Calculated properties

r2SCAN gives ZnTaNbSb$_{3}$ (I2$_{1}$2$_{1}$2$_{1}$) a density of 9.667 g/cm³, a mean distance to the nearest neighbour of 2.818 Å, a lattice constant a of 5.362 Å, a lattice constant b of 5.363 Å, a lattice constant c of 16.83 Å and a mean distance from the Zn site to its 8 nearest neighbours of 2.783 Å.

PBEsol predicts that Fe$_{3}$Co$_{2}$PdNi$_{6}$ (Pm) has a density of 9.377 g/cm³, a mean distance to the nearest neighbour of 2.439 Å, a lattice constant a of 5.018 Å, a lattice constant b of 3.481 Å, a lattice constant c of 7.937 Å and a β of the conventional cell of 108.1 °.